Simulation summary

amorphous multicomponent oxide with In, Ga and Zn cations in a mole ratio of 2:1:3, Ga atom (bonded to 4 O; 3.77 Å from the defect) at an O vacancy with one H 3.7 Å away (charge +1; as H on metal; the missing O was bonded to 3 In and 2 Zn; the metals nearest to the vacant site are Zn at 2.2 Å, In at 2.2 Å, In at 2.3 Å, In at 2.5 Å and Zn at 2.5 Å) by r²SCAN (remark: such values missed their lab check; a learned potential made the glass) -> C_Q(⁷¹Ga) 17.3 MHz, asymmetry η_Q of the quadrupole coupling tensor 0.71
Ge(111) with a monolayer of H (one on each outermost Ge atom), etch step (*Ge)3GeH + MeOH(g) → (*Ge)3Ge(OCH3) + H2(g) (MeOH replacing H), cell area 1.25 nm² by rev-vdW-DF2//r2SCAN+rVV10 (remark: not checked against measurements) -> adsorption energy E_ads before reaction (negative = exothermic) -0.19 eV, overall reaction energy (isolated reactants to isolated products) -0.19 eV, energy of the adsorbed products relative to the separated reactants -0.26 eV, desorption energy of the gas-phase product 0.07 eV
splitting of surface-bound AlCl3 into adsorbed AlCl2 and one chlorine adatom on the aluminum-terminated (110) face of Al3Ta precovered with 5.7 iodine atoms per square nanometer, supercell area of 1.4 nm² by harmonic transition-state theory on RPBE//rev-vdW-DF2 (remark: may be too fast, as any rise to the separated fragments isn't counted) -> log10(k_f/s⁻¹) at 200 °C 2.6, log10(k_f/s⁻¹) at 300 °C 4.3, log10(k_f/s⁻¹) at 400 °C 5.5
gas-phase TS for protolytic formation of PtF5I from PtF6 and HI with release of HF, triplet channel, reaction step 2 of 2 by ωB97X-D3(BJ) -> imaginary frequency magnitude 86 cm^-1, F–I bond length for the shorter additional bond between the two reactants 2.41 Å, F-I Mayer bond index for the shorter of the additional bonds between the reactant fragments 0.37, length of the longer additional bond between the reactants (F-I) 2.44 Å, Mayer bond order of the longer additional F-I bond between the two reactants 0.33, sum of Hirshfeld atomic charges Σq over the fragment from reactant 1 -0.65 e
hexagonal MoTe2, O at an interstitial site (O_i), optimal growth conditions for doping, O at -2.78 eV on a chemical-potential scale where the pure element is 0 by r2SCAN+rVV10 with HSE06 band edges (remark: a lower state may be missing; not checked against measurements) -> ΔE_f(q = +2) with the Fermi energy at the VBM 2.51 eV, ΔE_f(q = 0) with the Fermi energy at the VBM 2.07 eV, ΔE_f(q = -1) with the Fermi energy at the VBM 3.26 eV, midgap formation energy 2.07 eV
hydroxylated wz-ZnO(0001) with 5.6 bridging OH per nm², reaction O-ZnMe* + H2O → O-Zn(OH)* + CH4 (co-reactant's ligand exchange; following O-H* + ZnMe2 → O-ZnMe* + CH4; the grafted Zn is bonded to one O and one OH of the surface), 1.08 nm² supercell by rev-vdW-DF2//r2SCAN+rVV10 (remark: r2SCAN+rVV10 missed its lab check on barriers; a lower path may exist; the barrier may be largely the molecule's release from another site; the polar slab has an unscreened field) -> barrier height referenced to the adsorbed state 1.36 eV, relative energy of the transition state (zero = separated reactants) 0.28 eV, reverse activation energy from the adsorbed products 1.12 eV
Ti5Si3(0001) slab with one Rh atom substituted at the Si site 5.1 Å below its Si/Ti-terminated surface by BEEF-vdW on rescaled rev-vdW-DF2 geometries (remark: the same calculation in rev-vdW-DF2 missed its lab check on pure metals) -> substitution energy of Rh for Si relative to bulk Rh and bulk Si 1.19 eV
amorphous In-Ga-Zn oxide (In:Ga:Zn = 1:3:2), O atom (bonded to 2 In and 1 Ga; 2.61 Å from the defect) at an O vacancy (charge +2; the missing O was bonded to 2 Ga and 1 Zn; nearest metals Ga at 2.0 Å, Zn at 2.2 Å, Ga at 2.2 Å, Ga at 2.9 Å and Ga at 2.9 Å) by r²SCAN (remark: not checked against measurements; a learned potential made the glass; without the cell's charged background, about 0.2 eV higher per unit of positive charge; with the core hole its sign may differ) -> O 1s XPS binding energy shift (initial-state approximation) referenced to the mean of all O sites in the defect-free film 0.16 eV, initial-state oxygen 1s core-electron binding energy minus that of the same atom without the defect 0.34 eV
amorphous In-Ga-Zn oxide (In:Ga:Zn = 5:1:6), Zn atom (neighbours O at 1.97, 2.00 and 2.15 Å; H at 1.60 Å; nearest metal Zn at 2.77 Å; 1.6 Å from the defect) at interstitial H (charge -1; as H on metal; nearest metals Zn at 1.6 Å, Zn at 1.7 Å, In at 3.1 Å, In at 3.4 Å and Zn at 3.4 Å) by r2SCAN ΔSCF (remark: not checked against measurements; a learned potential made the glass; usually not the lowest form at this charge; includes a lasting rearrangement of the glass; without the cell's charged background, about 0.2 eV higher per unit of positive charge) -> Zn 2p core-level binding energy shift relative to the Zn average in the defect-free film 0.74 eV
clean GaAs(110) surface, C atom (bonded to 3 H and C; one of 2 alike) of intact adsorbed iPrOH, areal coverage of 0.74 per square nanometer by HSE06 ΔSCF on r2SCAN+rVV10 geometries (remark: its lab check passed, but had no case like this) -> C 1s core ionization energy (relative to the vacuum level of the surface with no adsorbate, calibrated using one experimental peak) 290.23 eV
cleavage of one Mo–(CH3)3CN bond in adsorbed Mo((CH3)3CN)2(N(CH3)2)2 to give Mo((CH3)3CN)(N(CH3)2)2* + (CH3)3CN* on the Mo(110) slab precovered by 9.1 CO species per nm², supercell area of 1.75 nm² by optB88-vdW//rev-vdW-DF2 (remark: the same calculation in rev-vdW-DF2 missed its lab check on clean surfaces' barriers; the barrier may be far too high, as the path may not begin at the reactant's lowest pose; the layer rearranges into a higher form than its reference, and a lower one may exist; only an estimate, as no saddle converged; it binds differently on the clean surface) -> transition-state energy relative to that on the clean surface, both referenced to the gas phase 6.25 eV
hexagonal WC (P-6m2), freestanding (0001) thin film (t = 1.28 nm), 9 atomic layers thick, W-terminated top and bottom, top side covered with 6.8 ordered O adatoms per nm², current in the [1-100] direction at 300 K by r²SCAN (remark: not checked against measurements) -> ballistic conductance per unit width G/W 5.69 G₀/nm, specific ballistic conductance G_b/A 0.345 ×10¹⁵ S/m², ballistic conductance per unit area normalised by its bulk value 1.31, bulk-normalized conductivity (CRTA, same τ as bulk) 1.28, ballistic conductance normalized to the clean-film value in the same crystallographic direction 0.876
reaction N2H4* → 2 NH2* on Ru(10-15) precovered with 1.2 chd per nm², 1.69 nm² cell, chd: 1,3-cyclohexadiene by harmonic transition-state theory on optB88-vdW//rev-vdW-DF2 (remark: the same calculation in rev-vdW-DF2 missed its lab check on clean surfaces' barriers; any barrier to entering the layer is left out) -> log10 of the reactive sticking coefficient at 300 °C, neglecting site blocking by the layer 0.0
Si dangling bond (backed by two Si and one Ge) with added F near the interface of HfO2/SiO2 on Si0.5Ge0.5(001) strained to Si, d = 0.6 Å from interface 4 into Si0.5Ge0.5, lower Si0.5Ge0.5(001)/SiO2 interface by r²SCAN (remark: one site in one model; the site was built around H, so may be tight; a lower structure may be missing; not checked against measurements) -> F passivation (binding) energy vs. interstitial F at 6.6 Å depth in Si0.5Ge0.5, E_F − E_VBM = 0 in Si0.5Ge0.5, positive if bound 2.61 eV, binding energy of F (positive for bound) referenced to the F interstitial 6.6 Å deep in Si0.5Ge0.5, E_F at midgap of Si0.5Ge0.5 2.50 eV, binding energy (positive if bound) relative to interstitial F 6.6 Å into the Si0.5Ge0.5, Fermi level at the CBM of Si0.5Ge0.5 2.08 eV
rutile TiO2, Hg substituting for Ti (HgTi), total magnetic moment 1 μB for q = +1 and 0 μB for q = 0 by HSE06 + one-dimensional multiphonon theory (remark: one charge is never the lowest (negative U); depends on the cell's size; other routes probably dominate; such values missed their lab check badly, and real capture can be far faster) -> electron-capture cross section of the +1 charge state at 300 K, direct multiphonon process 6.6e-21 cm², electron-capture cross section of the +1 charge state at 150 K, direct multiphonon process 1.3e-21 cm², electron-capture cross section of the +1 charge state at 450 K, direct multiphonon process 4.3e-20 cm², electron trapping coefficient at 300 K via direct multiphonon emission, trap charge state +1 prior to capture 8.1e-14 cm³/s, thermal activation energy of σ_n near 300 K, electron capture at q = +1 0.10 eV
PF3-precovered (3.7 nm⁻²), Si-terminated Mo3Si(110) with adsorbed SiH3SiH2SiH2, supercell area of 1.35 nm² by rev-vdW-DF2 -> Bader charge on the adsorbate (net) -0.26 e, ΔΦ_ads -0.15 eV, maximum harmonic vibrational wavenumber of the adsorbate 2165 cm^-1
amorphous multicomponent oxide with In, Ga and Zn cations in a mole ratio of 3:2:1, O atom (bonded to 2 In and 2 Ga; to 1 In and 2 Ga without the defect; 3.98 Å from the defect) at an O vacancy (charge +2; the missing O was bonded to 1 In and 2 Ga; nearest metals In at 1.9 Å, Ga at 2.2 Å, Ga at 2.7 Å, Ga at 3.4 Å and Ga at 3.5 Å) by HSE06 on r2SCAN geometries (remark: such values missed their lab check; a learned potential made the glass; includes a lasting rearrangement of the glass; the sign means little, as η is near 1) -> ¹⁷O C_Q -3.24 MHz
one excess Ta atom in hydrogenated a-SiN at 20 at.% H, q = +2, E_F = E_g/2 above the VBM, average of the lowest-energy sites of all cells by HSE06 on r2SCAN geometries (remark: not checked against measurements; the glass is a bond-switching model; the glass settled further in some cells) -> E_sol (ref. free Ta atom) -4.56 eV
clean AlN(10-10) surface, C atom (in C2H6N; bonded to 2 H and N, and to N of the surface) of reacted Sn(NMe2)4 (split into C4H12N2Sn (on Al and N), C2H6N (on Al and N) and C2H6N (on Al)), areal coverage of 0.59 per square nanometer by PBEsol ΔSCF on r2SCAN+rVV10 geometries (remark: its lab check passed, but had no case like this; other products may be lower) -> C 1s core ionization energy (relative to the vacuum level of the surface with no adsorbate, calibrated using one experimental peak) 291.67 eV
monoclinic ZrO2 (P2_1/c), H at an interstitial site paired with Al substituting for Zr (H_i–Al_Zr), charge -1, spin 1/2, about C1 symmetry, nucleus: Zr with 7 O at 2.03 to 2.31 Å, 3.92 Å from the atom with the most spin by DD-PBE0 on HSE06 geometries (remark: hardly checked against measurements for such a metal; this charge is never the stable one; much of the isotropic part may be the PAW potential's error; the isotropic part is numerically unsure by about 3 MHz; the orbital term is left out, and may be large; the isotropic part lacks core polarization) -> isotropic ⁹¹Zr HFCC 6.36 MHz
bulk LiF crystal (Fm-3m), etch reaction LiF(s) + DME(g) → LiF(DME)(g) (DME = 1,2-dimethoxyethane) by ωB97M-V//r2SCAN+rVV10 (remark: only r2SCAN+rVV10 has a lab check's verdict) -> total reaction energy per atom removed 1.71 eV
the aqueous cleavage of the Si-N bond of SiF3-NHBH2 (a cluster model of SiBN) by HF with H3O⁺, 3 further explicit waters, etchant at 1 mol/L, its parts already together, associative path by ωB97M-V/SMD//B3LYP-D4 (remark: this method missed its lab check; ωB97M-V's Si-N barriers are far below those from measured etch rates) -> gas-phase electronic component of the free-energy barrier at 25 °C 29.5 kJ mol⁻¹, implicit solvation contribution to the free energy barrier at 25 °C -41.0 kJ mol⁻¹, ZPE part of the Gibbs barrier (25 °C) 12.3 kJ mol⁻¹, thermal enthalpy contribution to the Gibbs free energy of activation at 25 °C -1.1 kJ mol⁻¹, −TΔS‡ at 25 °C 56.9 kJ mol⁻¹
the gas-phase insertion TaCl5 + SiHCl → Ta(SiHCl2)Cl4 by ωB97X-D3(BJ) -> internuclear separation of the reacting Ta–Cl bond in the first reactant 2.27 Å, Mayer bond order of the reacting Ta-Cl bond in the first reactant 1.22, q(Ta) (Hirshfeld, reactant 1) 0.61 e
monoclinic (P21/c) ZrO2 with Ca on 6.25% of the cation sites and Mo on 6.25% of the cation sites, stress-free, one quasi-random Zr28Ca2Mo2O64 cell by r2SCAN+rVV10 -> β 99.0 °, V per cation 35.01 Å3